DFT results

formula; space group; system; functional; remark; E_vac − E_F [eV]
Nb8W2Mo; C2/m; (001) surface, 12.2 Å film; DFT (r2SCAN); -; 3.91
Sc3NiZn2; Cmmm; (100) surface, 11.6 Å film; hybrid DFT (HSE06); -; 3.62
PtNi2Cu3; P-6m2; (11-20) surface, 3.9 Å film; HISS; -; 4.47
Pt₃Cu₂; R3̄m, no. 166; (101̄1) surface plane, d_slab = 9.4 Å; DFT (LDA); -; 5.48
Mg3Zr4; -; (101) film, about 9 Å thick ({771} on the underlying cubic axes), with Li for the outermost Mg; hybrid DFT (HSE06); -; 3.28
CaZn₂AlSi; -; (100) slab, thickness ≈ 12 Å, indexed as {100} in the underlying tetragonal cell, Ba substituted for the outermost Ca; vdW-DF-cx; -; 2.94
Nb3W4Mo4; C2/m; (110) surface, 8.9 Å film; hybrid DFT (HSE06); -; 4.42
NbCo2; P63/mmc; (10-10) surface, 4.1 Å film; DFT (r2SCAN); doubtful; 3.88